With r²SCAN, we obtain for the (11-20) surface of InAl2P2Sb [P3m1] (8.1 Å film) a calculated E_g^dir of 1.381 eV.
Calculations on Ru2LaGeP [I4mm] with optB86b-vdW yield a mean density of states in a window of roughly ±0.4 eV centred on E_F of 0.426 states/eV per atom.